CaF₂ [Fm-3m], point defect Sb(Ca) / r²SCAN (remark: this charge state isn't settled) / distance between Sb and its nearest neighbor F in the +3 charge state: 1.98 angstrom / off-centre displacement of the Sb atom at charge +3: 0.03 angstrom / distance between Sb and its nearest neighbor F in the +1 charge state: 2.29 angstrom / off-centre displacement of the Sb atom at charge +1: 0.01 angstrom / distance between Sb and its nearest neighbor F in the -1 charge state: 2.10 angstrom / off-centre displacement of the Sb atom at charge -1: 0.65 angstrom